Calculated properties

compound & symmetry & system & functional & remark & d(Al–N) of the most stretched bond at shear strain γ = 0% [Å] & d(Al–N) of the most stretched bond at shear strain γ = 1.4% [Å] & d(Al–N) of the most stretched bond at shear strain γ = 3.5% [Å] & d(Al–N) of the most stretched bond at shear strain γ = 7% [Å] & d(Al–N) of the most stretched bond at shear strain γ = 10.5% [Å] & d(Al–N) of the most stretched bond at shear strain γ = 14% [Å] \\
\hline
AlN (aluminum nitride) & P6$_{3}$mc & periodically ordered alloy containing 1 C_Al per 8 Al lattice sites, wurtzite structure, neutral Al$_{7}$CN$_{8}$ supercell, space group Cm, sheared on (10$\bar{1}$0) along [$\bar{1}$2$\bar{1}$0], all other stress components relaxed & DFT (r2SCAN) & the cell distorts with no load, and only one orientation of that was followed & 2.002 & 2.003 & 2.005 & 2.014 & 2.029 & 2.050 \\